crystal  space group  theory  remark  magnetization M [μ_B/atom]
Ca1 Ce1 Fe1 Mn1 O6  P2$_{1}$  r2SCAN  the magnetic order is undecided  0.00
Ni5 S8  R-3m  r²SCAN+rVV10  -  0.00
Br6 Si1 Yb1  P-3  r²SCAN+rVV10  the magnetic order is undecided  0.05
Cu1 I5 P1  P2$_{1}$  r²SCAN+rVV10  -  0.00
V2ZnSn2  Cmce  r2SCAN  -  0.00
Bi1 Cs1 Hg1  P2$_{1}$/m  r2SCAN  -  0.00
YCuNiS4  P2/m  r²SCAN+rVV10  -  0.00
GaSbTe  R-3m  r²SCAN+rVV10  -  0.00
P$_{4}$S$_{10}$ (phosphorus pentasulfide)  Cc  r²SCAN+D4  -  0.00
Ge1 Se4 Si1  I-4  r²SCAN+rVV10  -  0.00
HP-bismuth oxide  P31c  r2SCAN  -  0.00
C1 Ca1 Ti1  Cmcm  r2SCAN  -  0.00
Ga1 Ni1 S4 Sb1  Pm  r²SCAN+rVV10  -  0.00
La3 Ru7  P321  r2SCAN  -  0.00
Ca1 Ni2  P6/mmm  r2SCAN  -  0.00
Co2 Nb1 Si1  P6$_{3}$/mmc  r2SCAN  -  0.00
In1 La1 Pt1  P-62m  r2SCAN  -  0.00
Cr4 Nb1 Ni3 O12  P1  r²SCAN+U  the magnetic order is undecided  0.25
Al1 O4 V2  Cm  r²SCAN+U  -  0.00
B4 Be4 Re3  I4/mmm  r2SCAN  -  0.00
MnCoAl2  R-3m  r2SCAN  the magnetic order is undecided  0.35
Au5 Ca1  F-43m  r2SCAN  -  0.00
Mn3 O10 Ru2  P4$_{2}$/mnm  r²SCAN+U  -  0.00
ScGa5As  Pmm2  r2SCAN  -  0.00